Calculated properties

| Compound | Case | Method | Remark | Result |
|---|---|---|---|---|
| a-SiO₂ surface with OH coverage of 4.1 nm⁻² | etch step (*O)SiF3 + HCOOH(g) → *OH + SiF3(OCHO)(g) (HCOOH breaking the last Si-O back bond; once the site has reacted with 2 HF), reacting Si initially has nearest neighbors F at 1.56, 1.57 and 1.57 Å and O at 1.60 Å and loses its bond to the one at 1.60 Å, 1.45 nm² cell | r2SCAN+rVV10 | one patch of a glass that a learned potential made; one site of one small amorphous model; the saddle covers only a later part of the step; the surface is metastable, as it has a lower form | ZPE correction to Ea (adsorbed state → TS) -0.03 eV; zero-point energy difference, transition state minus isolated reactants 0.02 eV |
| silicon (100)-(2×1) with a single fluorine on each dimer atom | etch step (*Si)2(*SiF)Si• + CHF3(g) → (*Si)2(*SiF)SiF + CHF2(g) (the dangling bond taking F from CHF3), lateral cell area of 1.18 nm² | r2SCAN+rVV10 | its electronic state is in doubt | ΔZPE of activation from the adsorbed state -0.05 eV; zero-point contribution to the energy of the transition state above the separated reactants -0.03 eV |